Computed values

Formula & Symmetry & Case & Functional & Remark & Result \\
\hline
(0001) Y$_{2}$Ru$_{3}$Ir surface & P6$_{3}$/mmc, hexagonal & terminated by half a plane of Ir over Y & DFT (r2SCAN) & - & work function 2.77 eV \\
alpha-quartz SiO2 & P3221 & Al on Si's site next to interstitial Li & hybrid DFT (HSE06) & - & binding energy (positive if they attract) (Al_Si(0) + Li_i(+1) → Al_Si–Li_i(+1)) 0.31 eV; binding energy (positive if they attract) (Al_Si(-1) + Li_i(+1) → Al_Si–Li_i(0)) 1.36 eV \\
(0001) Sr$_{3}$Mn$_{2}$O$_{8}$ surface & R$\bar{3}$m, rhombohedral & terminated by Sr over 3 O & r2SCAN+U & - & mean surface energy 0.68 J/m²; filled surface states above valence top 0.17 eV; mean tensile surface stress averaged over directions 0.1 N/m \\
YCuSe$_{2}$ & C2/m, monoclinic & selenium interstitial & r2SCAN with HSE06 band edges & further charges may be stable & unpaired electrons (charge 0) 0.00; unpaired electrons (charge -1) 1; unpaired electrons (charge -2) 0.00 \\
β-Ga2O3 & C2/m & C on O's site next to Sn on Ga's site & hybrid DFT (HSE06) & - & binding energy (positive if they attract) (Fermi level at mid-gap) -0.57 eV; binding energy (positive if they attract) (Fermi level at the conduction band's bottom) 1.56 eV; binding energy (positive if they attract) (between neutral defects) 1.20 eV \\
(10$\bar{1}$3) GeAsTe$_{3}$ surface & P$\bar{3}$1m, trigonal & terminated by Te over Te, half a plane of Ge, Te, As, Te and Te, from the bulk band edges & hybrid DFT (HSE06) & - & ionization potential 4.90 eV \\
tetradymite-type Bi2Te2Se & R-3m & interstitial Te & r2SCAN+rVV10 with HSE06 band edges & - & unpaired electrons (charge +4) 0.00; unpaired electrons (charge +2) 0.00; unpaired electrons (charge +1) 1; unpaired electrons (charge 0) 0.00 \\
TaMoN & P4/nmm & dilute Al solute & DFT (r2SCAN) & it replaces Ta & heat of solution at saturation 1.65 eV; change of volume -2.9 Å³ per solute atom \\
Mg$_{2}$CdS$_{3}$ & Fdd2, orthorhombic & magnesium interstitial, at the chemical potential limit most favorable to the defect & r2SCAN with HSE06 band edges & further charges may be stable & formation energy with Fermi level in mid gap 1.17 eV \\
β-silicon nitride & - & boron at the silicon position neighboring oxygen at the nitrogen position & hybrid DFT (HSE06) & - & net spin moment (charge 0) 0 μB; net spin moment (charge -2) 0 μB \\
tetragonal BaO2 & I4/mmm & (105) surface, ending in half a plane of BaO2 over BaO2 & DFT (r2SCAN) & - & outer atoms move out from slab middle (Ba) -0.17 Å; outer atoms move out from slab middle (O) -0.05 Å \\
La3Pt4Ga4 & Immm & (100) surface, ending in La3Pt4Ga4 over La3Pt4Ga4 & DFT (r2SCAN) & - & outer atoms move out from slab middle (Pt) -0.13 Å; outer atoms move out from slab middle (Ga) 0.13 Å \\
AgZn$_{2}$AlS$_{4}$ & I$\bar{4}$2m, tetragonal & nitrogen at the sulfur position, at the chemical potential limit most favorable to the defect & r2SCAN with HSE06 band edges & further charges may be stable & formation energy with Fermi level at valence band top (charge +1) 3.22 eV; formation energy with Fermi level at valence band top (charge 0) 3.15 eV; formation energy with Fermi level at valence band top (charge -1) 4.00 eV \\
Ga4Sb3As & P-43m & Sb on Ga's site & r2SCAN+rVV10 with HSE06 band edges & further charges may be stable & transition level above valence band (+2/+1) 0.17 eV; transition level below conduction band (+2/+1) 0.30 eV \\
(2 1 1) Tm$_{3}$Ni$_{6}$Al$_{2}$ surface & Im$\bar{3}$m, cubic & terminated by half a plane of Al over Tm & DFT (r2SCAN) & - & surface energy 1.94 J/m2 \\
(0 0 1) CdSnAsP surface & I2$_{1}$2$_{1}$2$_{1}$, orthorhombic & terminated by half a plane of As over Sn, from the bulk band edges & r2SCAN+rVV10 & - & ionization potential 5.16 eV \\
YSc$_{3}$O$_{6}$ & Ia$\bar{3}$, cubic & magnesium at the yttrium position & r2SCAN with HSE06 band edges & - & emission width at 300 K (electron capture at charge 0) 0.68 eV \\
CuSbAs$_{2}$ & I$\bar{4}$2d, tetragonal & neutral vacancy on the copper sublattice, Cu-rich chemical potentials & r2SCAN+rVV10 & - & formation energy 0.58 eV \\
L10 NiPt & P4/mmm & dilute As solute & DFT (r2SCAN) & it replaces Ni & heat of solution at saturation 0.81 eV; change of volume 5.3 Å³ per solute atom \\
Ni3Ti-type ZrPd$_{3}$ & - & Si at infinite dilution & DFT (r2SCAN) & it replaces Zr; with a chemical potential of -2.91 eV for the replaced atom & heat of solution from its element -0.83 eV \\
(1 0 $\bar{2}$) BaMnFeF$_{7}$ surface & P2$_{1}$/c, monoclinic & terminated by F over F, F and F, from the bulk band edges & r2SCAN+U & - & electron affinity 4.65 eV \\
CaTi2O4-type magnesium aluminate & - & aluminum-on-magnesium antisite, at the chemical potential limit most favorable to the defect & r2SCAN with HSE06 band edges & - & formation energy with Fermi level in mid gap 0.36 eV \\
LaSn3S6 & P21/m & (100) surface, ending in Sn over S & r2SCAN+rVV10 & - & tensile surface stress averaged over directions 0.7 N/m \\
Ca$_{4}$Si$_{2}$O$_{7}$F$_{2}$ & P2$_{1}$/c, monoclinic & dysprosium at the calcium position, Wyck. 4e, frac. coords 0.03 0.08 0.32, defect's lowest-energy growth limit & r2SCAN with HSE06 band edges & - & formation energy with Fermi level in mid gap -1.07 eV \\
monoclinic zirconia & - & interstitial tungsten atom & hybrid DFT (HSE06) & further charges may be stable & emission width at 300 K (electron capture at charge +4) 0.71 eV \\
(0001) ScIr$_{3}$Si$_{7}$ surface & R$\bar{3}$c, rhombohedral & terminated by Sc over 3 Si and, on the other side, terminated by 3 Si over Ir$_{3}$Si & DFT (r2SCAN) & - & mean surface energy 1.82 J/m²; mean tensile surface stress averaged over directions 0.9 N/m \\
CaZr(SO$_{4}$)$_{3}$ & R3c, rhombohedral & zirconium-on-calcium antisite, at the chemical potential limit most favorable to the defect & r2SCAN with HSE06 band edges & further charges may be stable & formation energy with Fermi level in mid gap 0.24 eV \\
(1 1 0) GdPt$_{4}$In surface & F$\bar{4}$3m, cubic & terminated by 2 Pt over GdPt$_{2}$In and, on the other side, terminated by GdPt$_{2}$In over 2 Pt & DFT (r2SCAN) & - & mean surface energy 1.41 J/m²; mean tensile surface stress averaged over directions 2.1 N/m \\
NaSmSe$_{2}$ & R$\bar{3}$m, rhombohedral & terbium at the sodium position, at the chemical potential limit most favorable to the defect & r2SCAN+rVV10 with HSE06 band edges & further charges may be stable & formation energy with Fermi level in mid gap -1.44 eV \\
Mg2TeSe & Cm & Li on Mg's site, site 2a at 0.75 0 0.21 & r2SCAN+rVV10 with HSE06 band edges & further charges may be stable & transition level above valence band (0/-1) 0.79 eV; transition level below conduction band (0/-1) 2.22 eV \\
Sr0.5Ca0.5WO4 & I41/a & random alloy & DFT (r2SCAN) & - & mean nearest neighbour distances (Sr–O) 2.57 Å; mean nearest neighbour distances (Ca–O) 2.49 Å \\
BaPdS2 & Cmcm & P on S's site & r2SCAN+rVV10 with HSE06 band edges & - & transition level above valence band (+1/0) 0.55 eV; transition level below conduction band (+1/0) 0.65 eV; transition level above valence band (0/-1) 1.14 eV; transition level below conduction band (0/-1) 0.05 eV \\